PET-OMat-S (machine-learned potential) run on Al6N5As (P31m) finished: bulk elastic modulus = 155 GPa
rVV10 run on SnPtS2Te2 (P2/m) (remark: doubtful: it relaxed to a cell whose proportions differ from the given one's by over 8%) finished: bulk elastic modulus = 39 GPa
DFT (PBEsol) run on ordered CdGeP1.5As0.5 (C2) finished: bulk elastic modulus = 70 GPa
hybrid DFT (HSE06) run on Cs4Au2BiSb (Amm2) finished: bulk elastic modulus = 13 GPa